DFT results

LaAlTa2S8 in C2, no. 5 by DFT-PBEsol (remark: doubtful: it includes the strain energy of another functional's geometry) → ΔHf -1.09 eV atom⁻¹
Pb4GeSn3 in Cm, no. 8 by DFT-PBE (remark: doubtful: it includes the strain energy of another functional's geometry) → ΔHf 0.21 eV atom⁻¹